Calculations on Cu2ZnIn2Se4S [Cm] with r²SCAN yield a mixing enthalpy with respect to Cm Cu₂ZnIn₂Se₅ and Cm Cu₂ZnIn₂S₅ of 2.631 meV atom⁻¹.
Calculations on Cu₂ZnIn₂Se₂S₃ [Cm] with AM05 (remark: doubtful: it includes the strain energy of another functional's geometry) yield a mixing enthalpy with respect to Cm Cu₂ZnIn₂Se₅ and Cm Cu₂ZnIn₂S₅ of 7.912 meV atom⁻¹.